DFT results

With DFT (LDA), we obtain for a neutral vacancy on the Zn sublattice (V_Zn) (site 3 of 3) in Cd5Zn3SSe7 (R3m, rhombohedral) (48-atom cell, μ_i = μ_i(pure element)) (remark: doubtful: it includes the strain energy of another functional's geometry) a formation energy of 3.52 eV.
With vdW-DF2, we obtain for TiIr4Zn2Ga (P4/mmm, tetragonal) a density of states within about 0.4 eV of the Fermi level of 0.263 states/eV per atom.
Calculations on KMnSbI6 (P312) with MACE-MPA-0 (machine-learned potential) yield a volume of 45.2 Å³ per atom.
Calculations on a neutral In vacancy in Ir3InB (Pm-3m) (40-atom cell, from the pure elements) with DFT-HSE06 (remark: doubtful: it includes the strain energy of another functional's geometry) yield a formation energy of 3.12 eV.
Calculations on Au substituting for Co in B2 CoGa (Pm-3m) (1 in 16) with DFT-r2SCAN yield a lattice constant a of 2.882 Å, a mean distance from the doped site to its 8 nearest neighbours of 2.619 Å and a change in volume per atom of 4.091 %.
Calculations on PrTeCl (P4/nmm) with DFT-PBEsol yield a calculated band gap of 0.00 eV.
With DFT-HSE06, we obtain for a thin film exposing the (001) face of Fe2Pd8Au (about 12 Å thick, orientation given in the ordered crystal's axes, with copper in place of the outermost palladium) (remark: doubtful: the cells may be in different spin or electronic states, so their differences needn't come from the stated change) a density of states within about 0.2 eV of the Fermi level of 0.296 states/eV per atom, a spin polarisation near the Fermi level of -33.71 % and a largest spin moment on one atom of 3.816 μB.
With DFT-r2SCAN, we obtain for MnRhAsO (P4/nmm, tetragonal) a density of states within about 0.4 eV of the Fermi level of 0.226 states/eV per atom and a largest spin moment on one atom of 3.943 μB.
With r2SCAN+SOC, we obtain for Hf2TaRu (P4/mmm, tetragonal) a volume of 18.4 Å³ per atom.
With rVV10, we obtain for NpSeO5 (P2_1/m, monoclinic) a magnetic moment of 0.14 μB per atom.
With HSE12s, we obtain for the (100) surface of BeHgS2 (Pna21) (6.4 Å film) a calculated smallest direct gap of 3.072 eV.
With DFT-r2SCAN, we obtain for a neutral Sb-on-Zr antisite (Sb_Zr) (14-fold site) in Zr6IrSb2 (P31m, trigonal) (supercell size: 27 atoms) a density of states within about 0.4 eV of the Fermi level of 0.673 states/eV per atom.
With DFT-PBEsol, we obtain for a Fe-on-Rh substitution (Fe_Rh) (next to 12 Rh) in TaRh7 (Fm-3m, cubic) (1 out of 28) a density of states within about 0.4 eV of the Fermi level of 1.013 states/eV per atom, a spin polarisation near the Fermi level of 0.09 % and a largest spin moment on one atom of 2.735 μB.
With N12, we obtain for an In-on-Ti substitution (In_Ti) in C11b Ti2Pd (1 out of 18) (remark: doubtful: it includes the strain energy of another functional's geometry) a substitution energy of 0.07 eV.
With DFT-HSE06, we obtain for BaAg2Ge2 (Fmmm, orthorhombic) a density of states within about 0.4 eV of the Fermi level of 0.324 states/eV per atom.
With AM05, we obtain for the (010) surface of Y2Te3 (Fddd) (12.1 Å film) a calculated band gap of 0.80 eV.